r²SCAN predicts that glassy lanthanum tellurium oxide (La/(La+Te) = 0.45) (remark: a learned potential made the glass) has a static k value of 18.5.

r2SCAN with HSE06's shift predicts that glassy Ge–Sb–Te (12 at.% Ge, 18 at.% Sb and 70 at.% Te) (remark: a learned potential made the glass) has an index of refraction at 1550 nm of 5.050.

r²SCAN gives glassy silicon aluminum phosphorus oxide (Al/(Si+Al+P) = 0.34, P/(Si+Al+P) = 0.12) (remark: a learned potential made the glass) a static k value of 4.75.

r2SCAN with HSE06's shift gives glassy silicon boron zinc oxide (B/(Si+B+Zn) = 0.12, Zn/(Si+B+Zn) = 0.12) (remark: a learned potential made the glass) a calculated E$_{Tauc}$ of 6.04 eV and an index of refraction at 633 nm of 1.487.